Simulation summary

NaYP2S6 (P-1, triclinic) by r2SCAN -> V$_{zz}$(Na) 0.71 ×10²¹ V/m², Na quadrupolar asymmetry parameter η$_{Q}$ 0.79, magnitude of e²qQ/h at the Na site 1.78 MHz, highest Na NQR frequency 0.979 MHz, V$_{zz}$(Y) -4.13 ×10²¹ V/m², Y quadrupolar asymmetry parameter η$_{Q}$ 0.85